## ZnTiO3(010) slab [P-1, no. 2], 9.7 Å film
HSE06 results
electron affinity (EA): 3.16 eV

## AgBGeO4(100) slab [I-4, no. 82], 9.7 Å film
r2SCAN results
electron affinity (EA): 3.52 eV

## Ga3Al2N2P3(010) slab [Cm, no. 8], 7.1 Å film
PBEsol results
electron affinity (EA): 3.88 eV

## CsHg2GaTe4 [I222], (001) surface, 9.4 Å film
HSEsol results
electron affinity (EA): 3.45 eV

## Cu2SiS3 [Cmc21], (100) surface, 5.4 Å film
HSEsol results
electron affinity (EA): 3.33 eV

## NaIBr2(11-20) slab [P63/mmc, no. 194], 9.2 Å film
HSE06 results
electron affinity (EA): 4.20 eV

## Cs2Al2P2S(110) slab [C2/m, no. 12], 11.2 Å film
r2SCAN+rVV10+SOC results
electron affinity (EA): 0.94 eV

## Ag2PdO2(110) slab [C2/m, no. 12], 8.5 Å film
r2SCAN results
electron affinity (EA): 5.42 eV

## Cs4BeP2(11-20) slab [R-3m, no. 166], 6.0 Å film
HSE06 results
electron affinity (EA): 0.91 eV

## ZrTiS2Se2 [P2/m, no. 10], two-dimensional crystal, 1 layer
mBEEF results
electron affinity (EA): 5.81 eV

## KNaZnO2(001) slab [C2/c, no. 15], 8.9 Å film
PBEsol results
electron affinity (EA): 1.97 eV

## SnHgS2 [P-3m1], (10-10) surface, 12.6 Å film
r2SCAN results
electron affinity (EA): 5.14 eV

## In5AsSb4(100) slab [I-4, no. 82], 20.3 Å film
r2SCAN results
electron affinity (EA): 3.75 eV

## Rb2LiCrBr6 [P-3m1], (10-10) surface, 12.6 Å film
PBEsol results
electron affinity (EA): 3.73 eV

## Pb2SeTe [P2/m], (110) surface, 7.7 Å film
WC results
electron affinity (EA): 3.90 eV

## SrCuInSe3(010) slab [P21/m, no. 11], 8.1 Å film
HISS+SOC results
electron affinity (EA): 3.43 eV

## FrZnBi [P-6m2], (11-20) surface, 9.4 Å film
HSE06 results
electron affinity (EA): 2.50 eV

## In2PAs(100) slab [Pca21, no. 29], 10.9 Å film
r2SCAN+SOC results
electron affinity (EA): 4.36 eV

## gray As [R-3m, no. 166], two-dimensional crystal, 2 layers
GAM results
electron affinity (EA): 3.87 eV

## YAlCO(11-20) slab [R-3m, no. 166], 5.2 Å film
HSE06 results
electron affinity (EA): 2.58 eV

## CuBiSF2 [Cmcm], (110) surface, 14.7 Å film
r2SCAN+SOC results
electron affinity (EA): 3.68 eV

## Li4SSe(101) slab [P4/mmm, no. 123], 10.0 Å film
vdW-DF2 results
electron affinity (EA): 1.94 eV

## Sn3Se3S, neutral vacancy on the tin sublattice (VSn) (next to 1 S and 3 Se) in a sheet, 28-atom cell
PBEsol results
remark: doubtful
electron affinity (EA): 4.67 eV

## TlMnSbI6 [P312], (11-20) surface, 11.3 Å film
HISS results
electron affinity (EA): 3.87 eV